First-principles data

compound & symmetry & case & functional & result \\
\hline
Ca2AgAs & No. 225 & - & PET-MAD-S 1.6 (machine-learned potential) & bulk elastic modulus 44 GPa \\
Ru2Ni2GeSi & No. 99 & - & LAK & density of states N(E) averaged over approximately E_F ± 0.2 eV 0.337 states/eV per atom; near-E_F spin polarization -50.66 %; highest spin moment of any atom 1.329 μ_B \\
Au4AgIn & No. 12 & uniaxial ε_[001] = +1.6%, ε_⊥ = 0 & GGA-PBEsol & lowest Γ-point phonon frequency excluding acoustic modes (imaginary reported as negative) 48.22 cm^-1 \\
MgY2F8 & No. 12 & - & r²SCAN & cell length a 9.401 Å; cell parameter along the b axis 7.014 Å; cell length c 4.550 Å; mass density 4.142 g cm⁻³; mean nearest-neighbour distance 2.043 Å; β (conventional cell) 108.8 ° \\